{"compound": "zinc-blende ZnS", "space_group": "F-43m", "system": "In migration by the vacancy mechanism, path: the lowest for long-range travel, on Zn's site, paired with a vacancy of Zn, charge -1", "method": "r2SCAN", "remark": "a rival form or path lies close; not checked against measurements", "diffusion barrier at -1.5% volume change under isotropic (hydrostatic) strain [eV]": 1.429, "diffusion barrier at +1.5% volume change under isotropic (hydrostatic) strain [eV]": 1.389, "E_m at -2% biaxial (001) in-plane strain, most favourable orientation [eV]": 1.302, "E_m at +2% biaxial (001) in-plane strain, most favourable orientation [eV]": 1.328, "migration energy at -1% strain under uniaxial stress along [110], most favorable orientation [eV]": 1.370, "migration energy at +1% strain under uniaxial stress along [110], most favorable orientation [eV]": 1.391}
{"compound": "AlAs", "system": "migration of the He interstitial, path: the lowest for long-range travel, charge 0", "method": "r2SCAN", "remark": "not checked against measurements", "diffusion barrier at -1.5% volume change under isotropic (hydrostatic) strain [eV]": 0.762, "diffusion barrier at +1.5% volume change under isotropic (hydrostatic) strain [eV]": 0.722, "E_m at -2% biaxial (001) in-plane strain, most favourable orientation [eV]": 0.762, "E_m at +2% biaxial (001) in-plane strain, most favourable orientation [eV]": 0.707, "migration energy at -1% strain under uniaxial stress along [110], most favorable orientation [eV]": 0.730, "migration energy at +1% strain under uniaxial stress along [110], most favorable orientation [eV]": 0.717}